| Compound | Space group | Theory | Result | expt. |
|---|---|---|---|---|
| Tl2Au4S3 | Pmmn | r2SCAN | D_calc 9.69 g/cm3; decomposition energy ΔE_d (compound minus competing phases) -49 meV per atom; cohesive energy 3.28 eV atom⁻¹ | - |
| rhombohedral AsPO4 | R3, No. 146 | r²SCAN+rVV10 | D_calc 3.44 g/cm3; decomposition energy ΔE_d (compound minus competing phases) 59 meV per atom; cohesive energy 4.83 eV atom⁻¹ | - |
| monoclinic BeB2S4 | Pc, No. 7 | r2SCAN | D_calc 2.65 g/cm3; decomposition energy ΔE_d (compound minus competing phases) 37 meV per atom; cohesive energy 4.65 eV atom⁻¹ | - |
| orthorhombic KAgSe | Cmcm, No. 63 | r²SCAN+rVV10 | D_calc 4.43 g/cm3; decomposition energy ΔE_d (compound minus competing phases) 38 meV per atom; cohesive energy 3.02 eV atom⁻¹ | KAgSe (PbFCl type, P4/nmm): density 4.84 g/cm³ (X-ray density, X-ray diffraction) |
| monoclinic ZrTaONS2 | P2_1, No. 4 | r2SCAN | D_calc 6.77 g/cm3; decomposition energy ΔE_d (compound minus competing phases) 74 meV per atom; cohesive energy 6.47 eV atom⁻¹ | - |
| trigonal Zn4GaAl | P-3m1, No. 164 | r2SCAN | D_calc 6.55 g/cm3; cohesive energy 1.99 eV atom⁻¹; total density of states (TDOS) at E_F 0.298 per eV per atom | - |
| monoclinic SmTm9Bi2Pt2Sn7Ge2SiO42 | C2/m, No. 12 | r2SCAN | D_calc 8.68 g/cm3; decomposition energy ΔE_d (compound minus competing phases) 41 meV per atom | - |
| cubic Zr2Co6B | Fm-3m, No. 225 | r2SCAN | D_calc 8.54 g/cm3; decomposition energy ΔE_d (compound minus competing phases) 87 meV per atom; cohesive energy 5.35 eV atom⁻¹; total density of states (TDOS) at E_F 0.36 per eV per atom | - |
| orthorhombic TaF3 | Immm, No. 71 | r²SCAN+rVV10 | D_calc 8.02 g/cm3; decomposition energy ΔE_d (compound minus competing phases) 312 meV per atom; cohesive energy 5.55 eV atom⁻¹ | - |
| orthorhombic Y2TiO5 | Pnma, No. 62 | r2SCAN | D_calc 4.74 g/cm3; decomposition energy ΔE_d (compound minus competing phases) -20 meV per atom; cohesive energy 7.13 eV atom⁻¹ | - |
| Y4GaS3 | I4/mmm | r2SCAN | D_calc 4.84 g/cm3; decomposition energy ΔE_d (compound minus competing phases) -9 meV per atom; total density of states (TDOS) at E_F 0.23 per eV per atom | - |
| ZnSc8Hf6N15 | C2/m | PBEsol | D_calc 8.45 g/cm3; decomposition energy ΔE_d (compound minus competing phases) 21 meV per atom; total density of states (TDOS) at E_F 0.18 per eV per atom | - |
| hexagonal LiTaO2 | P6_3/mmc, No. 194 | r2SCAN | D_calc 9.63 g/cm3; decomposition energy ΔE_d (compound minus competing phases) -28 meV per atom; cohesive energy 6.39 eV atom⁻¹ | - |
| monoclinic CuInSn2S4 | P2_1, No. 4 | r²SCAN+rVV10 | D_calc 4.61 g/cm3; decomposition energy ΔE_d (compound minus competing phases) 79 meV per atom; cohesive energy 3.75 eV atom⁻¹ | - |
| cubic Ba2VMoO6 | Fm-3m, No. 225 | r2SCAN | D_calc 6.64 g/cm3; decomposition energy ΔE_d (compound minus competing phases) 33 meV per atom; cohesive energy 5.98 eV atom⁻¹; total density of states (TDOS) at E_F 0.15 per eV per atom | - |
| orthorhombic CsBaAsSe4 | Pnma, No. 62 | r²SCAN+rVV10 | D_calc 4.66 g/cm3; decomposition energy ΔE_d (compound minus competing phases) -10 meV per atom; cohesive energy 3.58 eV atom⁻¹ | - |